## Ge1 Sn1 [P-6m2]
GGA-PBEsol results
remark: doubtful: it includes the strain energy of another functional's geometry
E_form: 0.05 eV/atom

## Al1 As2 Ga2 N1 [Imm2]
MACE-MPA-0 (machine-learned potential) results
remark: doubtful: it relaxed to a cell whose proportions differ from the given one's by over 8%
E_form: -0.34 eV/atom

## Cd5 Se1 Te4 [R3m]
GGA-PBE results
E_form: -0.48 eV/atom

## C1 Ru1 Ti1 V1 [P-3m1]
LDA results
remark: doubtful: it includes the strain energy of another functional's geometry
E_form: -0.51 eV/atom

## antifluorite lithium selenide
LDA results
E_form: -1.31 eV/atom
observed: formation enthalpy = -420.1 kJ/mol (298 K)

## Al1 As2 Ga2 Sb1 [P3m1]
r²SCAN results
remark: doubtful: it includes the strain energy of another functional's geometry
E_form: -0.39 eV/atom

## Ag1 Tl3 [Fm-3m]
GGA-PBEsol results
E_form: 0.14 eV/atom

## SnGeBi4Te8 [C2/m]
LDA results
remark: doubtful: it includes the strain energy of another functional's geometry
E_form: -0.19 eV/atom

## Cr3 V1 [Fm-3m]
MACE-MPA-0 (machine-learned potential) results
E_form: -0.05 eV/atom

## C1 Mo1 S1 Zr1 [P-6m2]
PET-OMAD-S (machine-learned potential) results
E_form: -0.89 eV/atom

## thortveitite-type indium germanate
TPSS results
remark: doubtful: it includes the strain energy of another functional's geometry
E_form: -1.68 eV/atom

## Hf3 O8 Zr1 [I-42m]
SevenNet-0 (machine-learned potential) results
E_form: -3.49 eV/atom

## Ge1 Pd2 Si1 [Pmc2₁]
r²SCAN results
E_form: -0.45 eV/atom

## geikielite (magnesium titanate)
LDA results
E_form: -3.38 eV/atom
observed: formation enthalpy = -3.2581 eV/atom (298 K)

## silver bifluoride [R-3m]
r²SCAN results
E_form: -1.40 eV/atom

## SrAu5 [P6/mmm]
GGA-PBEsol results
E_form: -0.43 eV/atom

## C1 Ge4 Pb2 Si3 [Cm]
GGA-PBE results
E_form: 0.34 eV/atom

## Co3 Nb2 Ru1 Ti2 [Fmmm]
GGA-PBEsol results
E_form: -0.26 eV/atom

## Ge1 Sb2 Se2 Te2 [R3m]
PET-MAD-S 1.6 (machine-learned potential) results
remark: doubtful: it includes the strain energy of another functional's geometry
E_form: -0.14 eV/atom

## Pb1 Ti3 [P6₃/mmc]
r²SCAN results
E_form: -0.12 eV/atom

## Hg2AlIn3Se8 [C2]
GGA-PBEsol results
E_form: -0.49 eV/atom

## Ga1 In1 Se2 [P6₃mc]
PBE+D3(BJ) results
E_form: -0.49 eV/atom

## MoO3 [P4/nmm]
GGA-PBEsol results
E_form: -2.01 eV/atom
observed: MoO3 (orthorhombic MoO3 type, Pnma): formation enthalpy = -180.3 kcal/mol (298 K)

## phenacite-type germanium nitride
revPBE results
remark: doubtful: it includes the strain energy of another functional's geometry
E_form: 0.16 eV/atom
observed: Ge3N4 (phase not stated): formation enthalpy = -15.1 kcal/mol (298 K)

## C2 Ge1 Si2 Sn1 [P3m1]
GGA-PBEsol results
E_form: 0.38 eV/atom

## N2 Sc1 Ti1 [P3m1]
MS2 results
remark: doubtful: it includes the strain energy of another functional's geometry
E_form: -1.95 eV/atom

## Al1 In1 Te2 [P-6m2]
PBE+D3(BJ) results
E_form: -0.26 eV/atom

## Ga4 Se3 Te1 [P3m1]
SevenNet-l3i5+D3(BJ) (machine-learned potential) results
E_form: -0.48 eV/atom

## CdHg4S5 [I-4m2]
GGA-PBE results
E_form: -0.22 eV/atom

## MgCdZn3O5 [R3m]
r2SCAN+D4 results
remark: doubtful: it includes the strain energy of another functional's geometry
E_form: -1.80 eV/atom

## berndtite (tin disulfide) [P-3m1], free-standing 2D crystal, 1-layer
LDA results
remark: doubtful: it includes the strain energy of another functional's geometry
E_form: -0.46 eV/atom

## NiAuSn2 [P-3m1]
MACE-MPA-0 (machine-learned potential) results
E_form: -0.23 eV/atom